DFT results

Within optB88-vdW//PBE0-D3(BJ), the gas-phase reaction Al(CH3CH(CH2)CH3)F2 → Al(CH3)F2 + CH3CHCH2 (remark: the same calculation in ωB97M-V missed its lab check) is found to have a reaction enthalpy at 298 K of 71.3 kJ/mol. Within PW6B95-D3(BJ)//ωB97X-D3(BJ), the gas-phase reaction HF + Si(OSiH3)3 → H + SiF(OSiH3)3 (second reactant: a molecular model of an E′ centre, which is a threefold Si with an unpaired electron; surface modeled: silica) (remark: not checked against measurements) is found to have a reaction enthalpy at 298 K of -119.9 kJ/mol. Within r2SCAN-D4//ωB97X-D3(BJ), the protonolysis reaction SiH₂Cl₂(g) + N₂H₄(g) → SiHCl₂NHNH₂(g) + H₂(g) is found to have a reaction enthalpy at 298 K of -69.1 kJ/mol. Within r2SCAN-D4//PBE0-D3(BJ), the gas-phase reaction Ta(OtBu)5 + HF → TaF(OtBu)4 + tBuOH (remark: not checked against measurements) is found to have a reaction enthalpy at 298 K of -62.4 kJ/mol. the gas-phase reaction of NbF₅ with (CH₃)₃CNH₂ to form Nb((CH₃)₃CNH)F₄ by proton transfer and HF elimination was studied in PBE0-D3(BJ)//ωB97X-D3(BJ) (remark: the same calculation in ωB97M-V missed its lab check on transition metals' reaction enthalpies), where its reaction enthalpy at 298 K equals 43.0 kJ/mol. Within optB88-vdW//PBE0-D3(BJ), the gas-phase reaction PtF3 → PtF2 + F (remark: not checked against measurements; spin-orbit coupling is treated only roughly) is found to have a reaction enthalpy at 298 K of 256.1 kJ/mol. Within r2SCAN-D4//PBE0-D3(BJ), the gas-phase reaction TiCl3(OEt) → TiCl3(OH) + C2H4 (remark: not checked against measurements) is found to have a reaction enthalpy at 298 K of 88.2 kJ/mol. the gas-phase reaction AlH2(iPr-amd) → AlH2(CH3) + CH3CH(CH3)NCNCH(CH3)CH3 (iPr-amd: N,N'-diisopropylacetamidinate) was studied in CCSD(T)//PBE0-D3(BJ) (remark: not checked against measurements), where its reaction enthalpy at 298 K equals 272.9 kJ/mol.